First-principles data

## MgZnC3 (P2/c, #13), 2 + 2 superlattice
hybrid DFT (HSE06) results
calculated band gap: 1.71 eV